{"formula": "vacant O site near the interface of orthorhombic-phase Hf0.5Zr0.5O2(100) on amorphous SiO2", "case": "5.9 Å from interface 1, on the orthorhombic Hf0.5Zr0.5O2 side", "xc": "HISS", "remark": "one site in one model; the same calculation in HSE06 missed its lab check", "CTL (+2/+1) relative to the o-Hf0.5Zr0.5O2 VBM [eV]": 4.25, "CTL (+1/0) relative to the o-Hf0.5Zr0.5O2 VBM [eV]": 4.74, "CTL (0/-1) relative to the o-Hf0.5Zr0.5O2 VBM [eV]": 5.80, "CTL (-1/-2) relative to the o-Hf0.5Zr0.5O2 VBM [eV]": 5.95}
{"formula": "vacant O site near the interface of orthorhombic-phase Hf0.5Zr0.5O2(100) on amorphous Al2O3", "case": "d = 0.1 Å from interface 2 into a-Al2O3, first shell 2 Al / 1 Hf / 1 Zr", "xc": "HISS", "remark": "one site in one model; a lower structure may be missing; the same calculation in HSE06 missed its lab check", "CTL (+2/0) relative to the o-Hf0.5Zr0.5O2 VBM [eV]": 4.95}